Computed values

Crystal & Case & Theory & Remark & Vibrational zero-point term in the forward activation barrier for ¹H [eV] & ZPE correction to the forward barrier (D) [eV] & Zero-point shift of the backward barrier, protium [eV] & Zero-point vibrational energy correction to the reverse activation barrier, deuterium isotope [eV] & Reaction-energy shift from zero-point motion for ¹H [eV] & ΔZPE of reaction for D [eV] \\
\hline
threefold-coordinated Si atom bonded to two Si and one O, close to the HfSiO$_{4}$/Si(001) interface & 0.6 Å into the Si from interface 2, the lower (001) face of Si against HfSiO4, total charge 0, reaction: Si-H → bare Si + H in a nearby bond & r2SCAN & one path at one site in one model; the products have a lower arrangement; only H's modes are counted; the same calculation in HSE06 missed its lab check & -0.059 & -0.042 & -0.050 & -0.035 & -0.009 & -0.006 \\
host-network oxygen near the interface of a-InGaZnO$_{4}$ covered by a-Al$_{2}$O$_{3}$ & 0.6 Å into the amorphous Al2O3 from interface 1, total charge +1, reaction: O-H → H on another O, sought towards the channel's middle & r2SCAN & one path at one site in one model; only H's modes are counted; not checked against measurements & -0.147 & -0.104 & -0.136 & -0.096 & -0.012 & -0.008 \\
Si dangling bond (backed by two O and one Ge) near the interface of SiO2 on Ge(001) & 1.1 Å into the amorphous SiO2 from interface 2, total charge 0, reaction: Si• + H2O → Si-OH + H & r2SCAN & one path at one site in one model; the released atom ends up bonded, not free; the start was held apart, and is no minimum; more than one step, with one saddle converged; the path dips below its start; only H's modes are counted; not checked against measurements & -0.258 & -0.182 & -0.119 & -0.084 & -0.139 & -0.098 \\
O vacancy in the interface region of SiO$_{2}$ on Si(001), model 2 & 1.4 Å into the amorphous SiO2 from interface 1, total charge 0, reaction: Si-Si + H2O → Si-OH + H-Si & r2SCAN & one path at one site in one model; the reactants have a lower arrangement; only H's modes are counted, with one too many at the saddle; not checked against measurements & -0.080 & -0.056 & 0.013 & 0.009 & -0.093 & -0.066 \\
N_2O≡Si dangling bond near the Si(001)/Si$_{4}$O$_{5}$N$_{2}$ interface & 1.9 Å into the amorphous Si4O5N2 from interface 1, total charge 0, reaction: Si-H + HCl → Si-Cl + H2 & r2SCAN & one path at one site in one model; only H's modes are counted; not checked against measurements & -0.063 & -0.044 & 0.069 & 0.049 & -0.132 & -0.093 \\
C dangling bond (backed by three Si, a C adatom over a second-layer C) near the interface of SiO2 on the polar faces of 4H-SiC & 0.5 Å into the amorphous SiO2 from interface 1, the Si face, (0001), of 4H-SiC against SiO2, total charge 0, reaction: C• + H2 → C-H + H & r2SCAN & one path at one site in one model; the released atom ends up bonded, not free; only H's modes are counted; the same calculation in HSE06 missed its lab check & -0.089 & -0.063 & -0.230 & -0.163 & 0.141 & 0.100 \\
oxygen vacancy near the a-SiO$_{2}$/a-InGaZnO$_{4}$ interface & 1.3 Å into the amorphous InGaZnO4 from interface 1, total charge 0, reaction: the O vacancy + H2 → 2 H on its cations & r2SCAN & one path at one site in one model; only H's modes are counted, with one too many at the saddle; not checked against measurements & -0.044 & -0.031 & -0.034 & -0.024 & -0.009 & -0.007 \\
oxygen vacancy near the a-HfO$_{2}$/a-InGaZnO$_{4}$ interface & 2.0 Å into the amorphous InGaZnO4 from interface 2, total charge +2, reaction: H in the O vacancy + H on a nearby anion → the vacancy + H2 & r2SCAN & one path at one site in one model; an end point may not be fully relaxed; a higher saddle may be missing; the path dips below its start; only H's modes are counted; not checked against measurements & -0.066 & -0.047 & 0.028 & 0.020 & -0.094 & -0.066 \\
dangling bond on a Si atom with two Si-Ge bonds and one Si-Si bond near the interface of a HfO$_{2}$/SiO$_{2}$ gate stack on Si$_{0.75}$Ge$_{0.25}$(001) pseudomorphically strained to Si & 0.6 Å into the Si0.75Ge0.25 from interface 4, the lower (001) face of Si0.75Ge0.25 against SiO2, total charge 0, reaction: Si• + H2O → Si-OH + H & r2SCAN & one path at one site in one model; the released atom ends up bonded, not free; may include a change elsewhere in the stack; only H's modes are counted; not checked against measurements & -0.229 & -0.162 & -0.128 & -0.090 & -0.102 & -0.072 \\
an N dangling bond (backed by two Si and one Ga) near the interface of Si3N4 on the polar faces of GaN & 1.5 Å into the amorphous Si3N4 from interface 1, the Ga face, (0001), of GaN against Si3N4, total charge 0, reaction: N• + H2 → N-H + H & r2SCAN & one path at one site in one model; the released atom ends up bonded, not free; only H's modes are counted; not checked against measurements & -0.131 & -0.093 & -0.210 & -0.149 & 0.079 & 0.056 \\
threefold-coordinated Si with a dangling bond and three Si neighbours near the interface of SiO$_{2}$ with Si$_{0.75}$Ge$_{0.25}$(001) pseudomorphically strained to Si & 0.8 Å into the Si0.75Ge0.25 from interface 2, total charge -1, reaction: Si-H + H in a bond of the channel → bare Si + H2 & r2SCAN & one path at one site in one model; the bonds that change differ from those named; the reactants have a lower arrangement; the products have a lower arrangement; only H's modes are counted; the same calculation in HSE06 missed its lab check & -0.131 & -0.093 & -0.096 & -0.068 & -0.035 & -0.025 \\
an O vacancy near the interface of orthorhombic Hf0.5Zr0.5O2(100) on amorphous SiO2 & 0.3 Å into the orthorhombic Hf0.5Zr0.5O2 from interface 1, total charge +1, reaction: H in the O vacancy → the vacancy + H on a nearby anion & r2SCAN & one path at one site in one model; only H's modes are counted; not checked against measurements & -0.107 & -0.076 & -0.170 & -0.120 & 0.062 & 0.044 \\
near-interface N dangling bond back-bonded to three Ga atoms in Al$_{2}$O$_{3}$/GaN(0001) & 1.1 Å into the GaN from interface 2, the N face, (000-1), of GaN against Al2O3, total charge +1, reaction: among the atoms of N-H + H on an anion, a step that breaks N-H and O-H and forms N-H, Al-O and O-H & r2SCAN & one path at one site in one model; a more direct path may be much lower; the reactants have a lower arrangement; only H's modes are counted; not checked against measurements & -0.163 & -0.115 & -0.169 & -0.119 & 0.006 & 0.004 \\
an As dangling bond (backed by one As, one Ga and one In) near the interface of Al2O3 on As-terminated In0.5Ga0.5As(001) & 1.4 Å into the In0.5Ga0.5As from interface 2, the lower As-terminated (001) face of In0.5Ga0.5As against Al2O3, total charge 0, reaction: As• + H2 → As-H + H & r2SCAN & one path at one site in one model; a route with other bond changes is lower; the released atom ends up bonded, not free; the end was held apart, and is no minimum; a doubtful saddle; no saddle lies above both ends; only H's modes are counted; not checked against measurements & 0.023 & 0.017 & 0.000 & 0.000 & 0.023 & 0.017 \\
oxygen vacancy near the a-HfO$_{2}$/a-In$_{3}$GaZn$_{2}$O$_{8}$ interface & 0.8 Å into the amorphous HfO2 from interface 1, total charge 0, reaction: the O vacancy + H2 → 2 H on its cations & r2SCAN & one path at one site in one model; may include a change elsewhere in the stack; only H's modes are counted; not checked against measurements & -0.201 & -0.142 & -0.117 & -0.083 & -0.084 & -0.059 \\
an In dangling bond (backed by two As and one O) near the interface of HfO2 on In-terminated InAs(001) & 0.3 Å into the InAs from interface 1, the upper cation-terminated (001) face of InAs against HfO2, total charge 0, reaction: In• + H2 → In-H + H & r2SCAN & one path at one site in one model; the released atom ends up bonded, not free; an end point may not be fully relaxed; the path dips below its end; only H's modes are counted; not checked against measurements & -0.125 & -0.089 & -0.060 & -0.042 & -0.066 & -0.046 \\